DFT results

C6H6FeN3O2S in P-1 | r2SCAN+rVV10 | number of electrons in occupied 2p states per N atom: 3.1 | N 2p-band center vs. VBM (occupied states): -5.50 eV | number of electrons in occupied 1s states per H atom: 0.7 | H 1s-band center vs. VBM (occupied states): -5.44 eV | number of electrons in occupied 3p states per S atom: 4.2 | S 3p-band center vs. VBM (occupied states): -3.57 eV
Ba2RhCuSb2 in P-6m2 | r2SCAN+rVV10 | number of electrons in occupied 5s states per Sb atom: 1.7 | mean energy of the filled antimony 5s states measured from the Fermi level: -9.24 eV | number of electrons in occupied 5p states per Sb atom: 4.3 | mean energy of the filled antimony 5p states measured from the Fermi level: -2.44 eV
Ba6TeS4 in Cmcm | r2SCAN+rVV10 | number of electrons in occupied 3p states per S atom: 5.4 | mean energy of the filled sulfur 3p states measured from the Fermi level: -3.80 eV
ZnScGaO4 in R3m | DFT-r2SCAN | number of electrons in occupied 4p states per Ga atom: 0.7 | Ga 4p-band center vs. VBM (occupied states): -4.21 eV | number of electrons in occupied 2p states per O atom: 5.1 | O 2p-band center vs. VBM (occupied states): -2.58 eV